{"formula": "hexagonal CoLi₂Si₃", "sg": "P6₃/mmc", "xc": "r2SCAN", "E_f [eV/atom]": -0.30}